{"formula": "La3LuCr4C2Si4", "sg": "Amm2, #38", "xc": "PET-OMat-S (machine-learned potential)", "shear sound speed (polycrystalline) [km/s]": 3.037, "ΘD (elastic) [K]": 381.5}
{"formula": "TiV2Cr", "sg": "P4/mmm, #123", "xc": "LDA", "remark": "doubtful: it includes the strain energy of another functional's geometry", "formation energy from the elements [eV per atom]": 0.03}
{"formula": "NbMoPt2Al4", "sg": "Pmm2, #25", "case": "neutral aluminum monovacancy (site 4 of 4), 32-atom cell", "xc": "r²SCAN", "average displacement of first-nearest-neighbor atoms away from the defect site [angstrom]": -0.042, "maximum change in position of a host atom [angstrom]": 0.193}
{"formula": "CsK2HSe2O8", "sg": "Cm, #8", "xc": "PBEsol", "formation energy from the elements [eV per atom]": -1.32}